According to optB88-vdW, the (10-10) surface of Sc2Ni3Zn in P63/mmc (8.6 Å film) has a theoretical band gap of 0.0 eV.
According to HSE06+D3, an atomically thin sheet of LiCN₄H₂O in P1̄, no. 2 (2L) has a theoretical band gap of 5.6 eV.
At the HSE06 level, Ni₄CuAl₅ intermetallic in P4/mmm, no. 123 shows a theoretical band gap of 0.0 eV.
At the HSE06 level, MgSc₅Cu₃Ni₃ intermetallic in Imm2, no. 44 shows a theoretical band gap of 0.0 eV.